PBEsol on r²SCAN+rVV10 geometries gives a Pca2_1 ZrO2 (111) slab in vacuum (5 cation layers) (polar direction c, surface excess of 1 O per 46 Å² on each side, as peroxo species) (remark: not checked against measurements; includes the effect of the field from its faces' net charge; it may have no barrier to the lower form; only metastable) an oxygen adsorption energy E_ads per adatom in the peroxo configuration, with respect to the clean film and O2 (exothermic if negative) of 0.092 eV.